Simulation summary

| compound | space group | theory | remark | result |
|---|---|---|---|---|
| tetragonal LaHf2In3 | P4/mmm, #123 | PET-OMat-S (machine-learned potential) | doubtful: the cell is unstable against strain in DFT | C11 58.63 GPa; C12 99.98 GPa; C13 55.19 GPa; C33 92.35 GPa; C44 37.74 GPa |
| rhombohedral Ga5P2As2Sb | R3m, #160 | PET-OMAD-S (machine-learned potential) | - | softest optical mode frequency at q = 0 (negative if unstable) 37.48 cm^-1 |